First-principles data

[r2SCAN] LuPd2Ge in Pnma: interband ε2 (0.5 eV) = 45, interband ε2 (0.75 eV) = 34, interband ε2 (1 eV) = 27, interband ε2 (1.25 eV) = 26, interband ε2 (1.5 eV) = 26, interband ε2 (2 eV) = 22